Calculated properties

Formula & Space group & Case & Functional & Result \\
\hline
TiHfCN & P4/mmm & - & r2SCAN & V/N 11.1 Å3/atom \\
NaBaIn$_{2}$GaP$_{4}$ & P$\bar{4}$2m & -4.5% uniaxial strain along [001] & PBE & V/N 28.1 Å3/atom \\
CsPbBr$_{2}$I & Amm2 & +3% uniaxial strain along [100] & PBEsol & lattice parameter a 6.263 angstrom; lattice parameter b 11.68 angstrom; unit cell dimension c 12.19 angstrom; density 4.670 g/cc; mean NN distance 3.140 angstrom; minimum first-shell coordination distance d$_{min}$ of I 3.118 angstrom \\
Fe$_{2}$CoNi$_{2}$ & I4mm & - & PBEsol & V/N 10.9 Å3/atom \\